Computed values

DFT-PBE gives a 2D slab of In6Se5S (under an in-plane biaxial strain of -1%) a calculated energy gap of 1.59 eV.
DFT-PBEsol predicts that Cd3SeTe2 (P3m1) has a calculated energy gap of 0.29 eV.